First-principles data

According to GGA-PBEsol, the 8-formula-unit CaTiO3 perovskite supercell with 1 Pb substituted for Ca (stress-free, space group Pm) (remark: not checked against measurements) has a calculated energy band gap of 1.84 eV. At the HSE06 on r2SCAN+rVV10 geometries level, GaN, layered hexagonal, buckling suppressed by constraint, cation-site dopants Sr (8.33%) and Si (8.33%) (stress-free, one quasi-random Ga40Sr4Si4N48 cell) (remark: this method missed its lab check) shows a calculated energy band gap (counting any defect levels) of 2.37 eV. According to HSE06 on r2SCAN+rVV10 geometries, polar orthorhombic (Pca21) HfO2 with Ce on 12.5% of the cation sites ((001) film at +2% biaxial strain, one quasi-random Hf28Ce4O64 cell, uniform polarization reversal with the polar and spacer layers swapping roles) has a calculated energy band gap (at the transition state) of 3.90 eV. According to HSE06 on r2SCAN+rVV10 geometries, wurtzite Zn0.67Mg0.33O with 4.17% Ca on the cation sublattice (stress-free, one quasi-random Zn30Mg16Ca2O48 cell, lowest unconstrained path found for polarization reversal in 48 formula units) has a calculated energy band gap (at the transition state) of 3.42 eV. At the GGA-PBEsol level, perovskite SrZrO3 with 1 N for O and 1 F for O in 8 formula units (lowest arrangement found, stress-free, space group P1) (remark: not checked against measurements) shows a calculated energy band gap of 3.23 eV. According to HSE06 on r2SCAN+rVV10 geometries, rock salt GaN with Be on 8.33% of the cation sites and Ti on 8.33% of the cation sites (stress-free, one quasi-random Ga40Be4Ti4N48 cell) (remark: this method missed its lab check) has a calculated energy band gap (counting any defect levels) of 2.58 eV. At the HSE06 on r2SCAN+rVV10 geometries level, Sr-doped polar orthorhombic Hf0.5Zr0.5O2 (Pca2₁) with Sr on 3.12% of cation sites and charge-compensating vacancies on 1.56% of O sites ((111) film at 0% biaxial strain, one quasi-random Zr16Hf15SrO63 cell, uniform polarization reversal with oxygen crossing the cation planes, through Pbcm) shows a calculated energy band gap (at the transition state) of 4.99 eV. At the HSE06 on r2SCAN+rVV10 geometries level, wurtzite Al0.67Sc0.33N with 4.17% Zn on the cation sublattice and 4.17% O on the anion sublattice (stress-free, one quasi-random Al30Sc16Zn2N46O2 cell, uniform polarization reversal through the layered hexagonal structure) shows a calculated energy band gap (at the transition state) of 2.84 eV. At the HSE06 on r2SCAN+rVV10 geometries level, polar Pca2₁ HfO2 with anion-site N at 3.12% and charge-compensating O vacancies at 1.56% of the O sites (clamped to the polar phase's (111) plane at 0% biaxial strain, in its own lowest orientation, Hf32O61N2 cell) (remark: not checked against measurements) shows a calculated energy band gap (counting any defect levels) of 4.79 eV. At the HSE06 on r2SCAN+rVV10 geometries level, o-ZrO2 (Pca2_1) anion-doped with Se on 6.25% of the anion sublattice (stress-free, Zr32O60Se4 cell, lowest unconstrained path found for polarization reversal in 32 formula units) shows a calculated energy band gap (at the transition state) of 3.24 eV. According to HSE06 on r2SCAN+rVV10 geometries, zinc blende AlN with Mg on 8.33% of the cation sites and V on 4.17% of the cation sites (stress-free, one quasi-random Al42Mg4V2N48 cell) (remark: this method missed its lab check) has a calculated energy band gap (counting any defect levels) of 1.78 eV. According to HSE06 on r2SCAN+rVV10 geometries, polar orthorhombic (Pca21) HfO2 with Be on 3.12% of the cation sites and compensating vacancies on 1.56% of the O sites (clamped to the polar phase's (111) plane at 0% biaxial strain, in its own lowest orientation, one quasi-random Hf31BeO63 cell) (remark: not checked against measurements) has a calculated energy band gap (counting any defect levels) of 5.40 eV.